Calculated properties

Crystal  Symmetry  Theory  net spin moment [μ_B/atom]
Cl5 Nb1  P-1  r2SCAN+rVV10  0.0